Calculated properties

Within r²SCAN on r²SCAN+rVV10 geometries, a surface Zr atom (bonded to 6 O, and to O of the adsorbate; 1.5 Å below the adsorbate-free surface's top heavy atom; one of 2 alike) beside reacted hexafluoroacetylacetone (enol) (split into C5HF6O2 (on Zr) and H (on O)) on OH-terminated m-ZrO2(-111) (4.5 bridging OH nm⁻²) (coverage 0.75 per nm²) (remark: other products may be lower) is found to have a Bader charge of Zr (ground state) of 2.67 e, a Bader charge of Zr (with the core hole, counting its charge) of 2.72 e and a range of the initial-state Zr 3d5/2 shifts over the like atoms (highest less lowest) of 0.09 eV.